First-principles data

formula & space group & case & method & remark & surface energy [J/m2] \\
\hline
NaAlO2(110) surface & Cm & - & DFT (r2SCAN) & - & 1.2 \\
InAl3Te6(11-28) surface & P3_2 & - & r²SCAN+rVV10 & - & 0.5 \\
Ru4SnGe2Si(10-1) surface & P1 & - & DFT (r2SCAN) & - & 1.7 \\
Ba3MgCdSb2Te2(11-20) surface & R3m & - & r²SCAN+rVV10 & - & 0.6 \\
Te7O6F30(1-11) surface & P-1 & - & r²SCAN+rVV10 & - & 0.1 \\
Li6TaSb17O48(010) surface & P1 & - & DFT (r2SCAN) & - & 1.4 \\
ScCoSb(110) surface & F-43m & - & DFT (r2SCAN) & - & 1.2 \\
Hf2Sb(112) surface & I4/mmm & - & DFT (PBEsol) & - & 1.4 \\
TiTa3Si2(131) surface & Cmmm & - & DFT (PBEsol) & - & 2.7 \\
AgBiS2 & R-3m & (10-14) surface & r²SCAN+rVV10 & - & 0.5 \\
Sc7As3S6(2-1-11) surface & P-31m & - & DFT (r2SCAN) & - & 0.8 \\
TiVMnFe(331) surface & F-43m & - & DFT (r2SCAN) & - & 2.3 \\
Hf3BN(10-17) surface & R-3m & - & DFT (r2SCAN) & - & 2.2 \\
HfTi4N(21-1) surface & C2/c & - & DFT (r2SCAN) & - & 2.3 \\
SrZn12(010) surface & Ima2 & - & DFT (r2SCAN) & - & 0.8 \\
BeGeAs2 & I-42d & (112) surface & DFT (r2SCAN) & may be polar & 1.1 \\
Ta6Ni16Ge3Si4(100) surface & I4/mmm & ISPIN = 1 & DFT (r2SCAN) & - & 2.4 \\
(SF6)(F2) & C2/c & (110) facet & DFT (r2SCAN) & - & 0.0 \\
Ni4GaP(102) surface & Pmc2_1 & ISPIN = 1 & DFT (r2SCAN) & - & 1.5 \\
Cs2Sc5S6(0001) surface & R-3m & - & r²SCAN+rVV10 & - & 0.1 \\
Zr9O2N4(11-23) surface & P-3c1 & - & DFT (r2SCAN) & - & 1.9 \\
Li2CuGa4(103) surface & P4/mmm & - & DFT (r2SCAN) & - & 0.7 \\
Pd7B4(111) surface & C2/c & - & DFT (r2SCAN) & - & 1.5 \\
KSr2Si2PN6(100) surface & P2_1/c & - & DFT (r2SCAN) & - & 0.3 \\
Ca4ScGaAl2O10 & P21/c & (100) surface & DFT (r2SCAN) & - & 1.4 \\
BaSrCaH4Cl2(103) surface & P4/nmm & - & DFT (r2SCAN) & - & 0.4 \\
B6AsP5 & C2 & (100) surface & DFT (r2SCAN) & - & 1.9 \\
Si6O11S2(001) surface & C2 & - & DFT (r2SCAN) & may be polar & 0.8 \\
Mo6Ni16As7 & Fm-3m & (331) surface, no spin & DFT (r2SCAN) & - & 1.7 \\
K3Gd3O5NH & Cm & (001) surface & DFT (r2SCAN) & may be polar & 0.6 \\
hexagonal Nd(OH)3(21-30) surface & - & - & DFT (r2SCAN) & - & 0.5 \\
CsGaC7Sb2(010) surface & C2/m & - & r²SCAN+rVV10 & - & 0.1 \\